At the rev-vdW-DF2 level, the band of the rock of CH2 bonded to C and N (mixed with the rock of CH3 bonded to C; rock of CH3 bonded to N; the higher in wavenumber of 2 such; one mode per cell) at the reacting site after the step O-H* + Hf(NEtMe)4 → O-Hf(NEtMe)3* + HNEtMe on Si(100)-2×1 saturated with one OH and one H per dimer (OH groups aligned on one side of the row) (simulation cell of 1.2 nm²) (remark: not checked against measurements; the product may have lower forms) shows an infrared intensity per cell for polarization perpendicular to the surface of 0.1 km/mol.
At the r2SCAN+rVV10 level, the band of the Si-O stretch of O bonded to Hf and Si (mixed with the Hf-O stretch of O bonded to Hf and Si; one mode per cell) at the reacting site after the step O-H* + HfCl4 → O-HfCl3* + HCl on amorphous SiO₂ after drying (1.4 free OH/nm², with strained, exposed Si) (simulation cell of 1.5 nm²) (remark: not checked against measurements; one small patch, and a learned potential made the glass; the product may have lower forms) shows an infrared intensity per cell for polarization perpendicular to the surface of 100 km/mol.
At the DFT-PBEsol level, the band of the O-H stretch of weakly hydrogen-bonded OH bonded to two Al and Hf (2 modes per cell) at the reacting site after the step O-H* + O-HfCl3* → (O)2HfCl2* + HCl (earlier: HfCl4 binds at O-H and loses Cl as HCl) on surface-hydroxylated α-Al₂O₃(0001) with bridge-bonded OH at an areal density of 15.3 nm⁻² (simulation cell of 1.4 nm²) (remark: not checked against measurements; the product may have lower forms; rough, from few k-points) shows an absolute IR intensity A per cell (E ∥ surface, both directions summed) of 590 km/mol.
At the r2SCAN+rVV10 level, the band of the rock of NH2 bonded to Si (mixed with the bend of NH bonded to two Si; 7 modes per cell) at the reacting site before the step N-MoF5* + N2H4 → N-MoF4(NHNH2)* + HF (earlier: MoF6 binds at N-H and loses F as HF; one surface proton had also moved) on β-Si3N4(0001) with 6.0 NH2 and 6.0 NH per nm² (1.5 nm² cell) (remark: not checked against measurements; less sure, as it couples to atoms that were held) shows an infrared intensity per cell for polarization perpendicular to the surface of 3.9 km/mol.
According to DFT-PBEsol, the band of the skeletal bend at Al bonded to four N (mixed with the rock of CH3 bonded to Al and Si; symmetric Si-C stretch of CH3 bonded to Si; the higher in wavenumber of 2 such; one mode per cell) at the reacting site after the step SiMe3(NMe2) → SiMe3* + NMe2* on bare AlN(10-10) (simulation cell of 0.9 nm²) (remark: not checked against measurements; the product may have lower forms; less sure, as it couples to atoms that were held; rough, from few k-points) has an absolute IR intensity A per cell (E ∥ surface, both directions summed) of 260 km/mol.
According to DFT-PBEsol, the band of the bend of OH bonded to two Hf (the lower in wavenumber of 2 such; 2 modes per cell) at the reacting site before the step OH* + EtSH → SEt* + H2O on hydroxylated monoclinic HfO2(-111), with 2.3 terminal OH and 2.3 bridging OH per nm² (1.3 nm² cell) (remark: not checked against measurements; rough, from few k-points) has an absolute IR intensity A per cell (E ∥ surface, both directions summed) of 270 km/mol.
According to rev-vdW-DF2, the band of the scissor of CH2 bonded to C and N (mixed with the antisymmetric deformation of CH3 bonded to C; antisymmetric deformation of CH3 bonded to N; 3 modes per cell) at the reacting site after the step O-H* + Hf(NEtMe)4 → O-Hf(NEtMe)3* + HNEtMe on Ge(100)-2×1 saturated with one OH and one H per dimer (OH groups aligned on one side of the row) (simulation cell of 1.3 nm²) (remark: not checked against measurements; the product may have lower forms) has an infrared intensity per cell for polarization perpendicular to the surface of 0.5 km/mol.
According to rev-vdW-DF2, the band of the bend of OH bonded to three Zn (the lower in wavenumber of 2 such; one mode per cell) at the reacting site after the step O-H* + SiMe3(NMe2) → O-SiMe3* + HNMe2 on hydroxylated wurtzite ZnO(0001) surface at a bridging OH coverage of 5.6 nm⁻² (simulation cell of 1.1 nm²) (remark: not checked against measurements; the slab has an unscreened polarization field; the product may have lower forms) has an infrared intensity per cell for polarization perpendicular to the surface of 2.8 km/mol.